DFT results

When Cl solute at the fcc Cu Σ3 (112)[1-10] STGB (substituting for Cu, 6.39 solute atoms per nm²) is calculated with PBEsol + Landauer transport (remark: the same calculation in r2SCAN missed its lab check on pure metals' clean boundaries; the solute changed the boundary's structure; may not be converged), the added area-specific resistance vs. the undoped boundary is 0.801 fΩ m², the RA is 0.905 fΩ m², the average electron reflection coefficient is 50.5 % and the Landauer–Büttiker conductance per unit area is 0.5587 ×10¹⁵ S/m². We ran PBEsol + Landauer transport on Ag at the (10-11)[1-210] symmetric tilt grain boundary in hcp Ru (substituting for Ru, 1.52 solute atoms per nm²) (remark: the same calculation in r2SCAN missed its lab check on pure metals' clean boundaries; may not be converged) and found that its added area-specific resistance vs. the undoped boundary is 0.138 fΩ m², its RA is 0.421 fΩ m², its average electron reflection coefficient is 40.5 % and its Landauer–Büttiker conductance per unit area is 0.9616 ×10¹⁵ S/m². We ran LAK + Landauer transport on F impurity at the bcc Mo Σ5 (310)[001] symmetric tilt GB (interstitial, 3.19 solute atoms per nm²) (remark: the same calculation in r2SCAN missed its lab check on pure metals' clean boundaries) and found that its added area-specific resistance vs. the undoped boundary is 0.386 fΩ m², its RA is 1.09 fΩ m², its average electron reflection coefficient is 56.3 % and its Landauer–Büttiker conductance per unit area is 0.5172 ×10¹⁵ S/m².